DFT results

| crystal | symmetry | system | functional | remark | result | expt. |
|---|---|---|---|---|---|---|
| ordered In0.5Ga0.5Se | C2/m, monoclinic | ultrathin sheet, 2-layer-thick film | r2SCAN+D3(BJ) | - | cleavage energy 0.25 J m⁻² | - |
| Ti4C3O | Cmmm, orthorhombic | - | PBEsol | - | electronic density of states near the Fermi level (within about 0.4 eV) 0.316 states/eV per atom | - |
| SnHgS2(0 0 1) | P-1, triclinic | slab thickness = 9.2 Å | HSE06 | doubtful: it includes the strain energy of another functional's geometry | surface energy γ 0.27 J m⁻² | - |
| Ca4Ga2N(1 1 0) | I41/amd, tetragonal | slab thickness = 8.4 Å | WC | doubtful: it includes the strain energy of another functional's geometry | surface energy γ 1.04 J m⁻² | - |
| HgInCl | I4/mmm, tetragonal | Cd-for-In substitution, sublattice concentration 1/10 | r2SCAN+rVV10 | - | electronic density of states near the Fermi level (within about 0.4 eV) 0.120 states/eV per atom | - |
| TiCr3Te8 | R-3m | - | LDA | - | electronic density of states near the Fermi level (within about 0.4 eV) 0.542 states/eV per atom; maximum site-projected spin moment 2.667 Bohr magnetons | - |
| Nb4AuAlC2 | P-6m2 | - | r2SCAN | - | heat of formation -0.57 eV atom⁻¹ | - |
| VSe | Cmcm, orthorhombic | W-for-vanadium substitution, sublattice concentration 1/16 | GW (G0W0@HSE06) | - | calculated largest energy gap near the Fermi level 1.344 eV; calculated energy separation between the highest filled and lowest empty states 1.344 eV | - |
| TaPd2 | Immm | As substituting for Pd, 1 in 18 | optB88-vdW | doubtful: it includes the strain energy of another functional's geometry | substitution energy E_sub 0.82 eV | - |
| TiNiCuAl(1 1 0) | F-43m, cubic | slab thickness = 10.4 Å | PET-OMat-S (machine-learned potential) | - | surface energy γ 1.84 J m⁻² | - |
| AgNCO | P21/m | sheet, 1 layer | HISS | - | electron affinity 4.01 eV | - |
| BaGaGeH | P3m1, trigonal | neutral Ga monovacancy, supercell size: 36 atoms | HSE06 | - | calculated largest energy gap near the Fermi level 0.321 eV; calculated energy separation between the highest filled and lowest empty states 0.000 eV | - |
| Ag2Cu3Al8 | Cmmm, orthorhombic | In-for-Ag substitution, sublattice concentration 1/4 | r2SCAN+D3(BJ)-ATM | - | electronic density of states near the Fermi level (within about 0.4 eV) 0.261 states/eV per atom | - |
| LiAgSO4(1 0 0) | I-4, tetragonal | slab thickness = 10.1 Å | PBEsol | - | surface energy γ 0.30 J m⁻² | - |
| Ga2Al5P4As3 | R3m, rhombohedral | Si-for-P substitution (site 3 of 4), sublattice concentration 1/16 | PBEsol | - | substitution energy E_sub 2.36 eV | - |
| ordered Cd0.8Hg0.2S0.8Se0.2 | R3m, rhombohedral | - | Stillinger-Weber (force field) | - | cell volume per atom 25.4 Å³/atom | - |
| PdZn3 | C2/m, monoclinic | neutral Pd monovacancy, supercell size: 32 atoms | GAM | - | electronic density of states near the Fermi level (within about 0.4 eV) 0.288 states/eV per atom | - |
| Mg2GeO4(0 1 0) | Pbam, orthorhombic | slab thickness = 13.5 Å | r2SCAN | - | calculated electronic band gap 4.00 eV | Mg2GeO4 (spinel, Fd-3m): optical gap 5.1 eV (film, spectroscopic ellipsometry) |
| MgNi4P2 | R-3m | (11-20) surface, 7.5 Å film | SOGGA | doubtful: it includes the strain energy of another functional's geometry | surface energy γ 1.71 J m⁻² | - |
| MnCo4(1 1 0) | I4/m, tetragonal | slab thickness = 7.7 Å | r2SCAN+rVV10 | - | surface energy γ 2.82 J m⁻² | - |
| MgSnSi2O6 | - | neutral Mg-on-Si antisite in a sheet, 30-atom cell, from the pure elements | PBEsol | doubtful: two programs disagree under PBEsol | E_form 5.09 eV | - |
| Fe5Pt6Ni | Cmmm, orthorhombic | neutral Fe monovacancy (site 1 of 3), supercell size: 36 atoms | HSE06 | - | electronic density of states near the Fermi level (within about 0.4 eV) 0.291 states/eV per atom; degree of spin polarisation around EF -30.53 %; net μ_spin per cell 58.49 Bohr magnetons; maximum site-projected spin moment 3.709 Bohr magnetons | - |
| Zr6C2N(0 0 1) | P42/mnm, tetragonal | slab thickness = 10.0 Å | HSE06 | - | electronic density of states near the Fermi level (within about 0.2 eV) 0.574 states/eV per atom | - |
| Cs3As | P63cm | S substituting for As, 1 in 6 | r2SCAN+rVV10 | - | calculated energy separation between the highest filled and lowest empty states 0.000 eV | - |
| Al3BP3As(1 0 0) | Pmm2, orthorhombic | slab thickness = 9.2 Å | HSE06 | - | ionisation energy 5.60 eV | - |
| MoAlB4 | Immm, orthorhombic | S-for-B substitution, sublattice concentration 1/16 | HSE06 | - | substitution energy E_sub 4.08 eV | - |
| wurtzite-stannite MgCu2SiSe4 | - | O-for-Se substitution (site 3 of 3), sublattice concentration 1/16 | PBEsol | - | calculated largest energy gap near the Fermi level 0.799 eV; calculated energy separation between the highest filled and lowest empty states 0.799 eV | - |
| TiRuPtAl | P4mm, tetragonal | Zr-for-Ti substitution, sublattice concentration 1/8 | PBEsol | - | electronic density of states near the Fermi level (within about 0.4 eV) 0.581 states/eV per atom | - |
| Sc2PtSn(1 1 0) | P4/mmm, tetragonal | slab thickness = 4.6 Å | vdW-DF | - | calculated electronic band gap 0.00 eV | - |
| Ca3TaN3 | Cmcm, orthorhombic | neutral Ca monovacancy (4-fold site), 28-atom cell, chemical potentials of the pure elements | vdW-DF3-opt1 | doubtful: it includes the strain energy of another functional's geometry | E_form 4.51 eV | - |
| MoWS2Se2 | P2/m | - | B3PW91 | - | median optical excitation energy 5.356 eV | - |
| SrCaInN | Cmcm, orthorhombic | - | r2SCAN | - | heat of formation -0.77 eV atom⁻¹ | - |